formula  case  method  remark  net Rh loading per cycle at T = 200 °C [atoms/nm²]  net Rh loading per cycle at T = 300 °C [atoms/nm²]  net Rh loading per cycle at T = 400 °C [atoms/nm²]
Rh thermal ALD process [RhCl(PF₃)₂]2/HCOOH on Rh(111)  doses: 10 Pa for 2 s then 100 Pa for 10 s, with 5 s purges  a mean-field microkinetic model on r²SCAN+rVV10//rev-vdW-DF2 (worse than guessing on published processes)  this model missed its lab check; the slab's lower magnetic state isn't used; self-limited growth  3.4  7.7  7.6